Calculated properties

[rVV10] h-BN [No. 194]: calculated VBM–CBM gap = 4.15 eV [observed: band gap 6.4 eV (hexagonal, approximate)]
[PET-OMAD-S (machine-learned potential)] tetragonal InAgSe2, uniaxial strain ε = -4.5% along [110]: min. optical phonon freq. at Γ (imag. as negative) = 20.53 cm-1
[PET-OMAD-S (machine-learned potential)] Pb3BaTe4 [No. 65]: Voigt–Reuss–Hill shear modulus = 19.33 GPa, aggregate Young's modulus Y (VRH) = 48.70 GPa, isotropic Poisson ratio (VRH) = 0.260, longitudinal wave speed cL in a polycrystal = 2.840 km s⁻¹, speed of sound (shear waves, polycrystal) = 1.618 km s⁻¹, Debye characteristic temperature from elastic data = 162.6 K
[PET-OMAD-S (machine-learned potential)] WHfVC3 [No. 164]: min. optical phonon freq. at Γ (imag. as negative) = 62.80 cm-1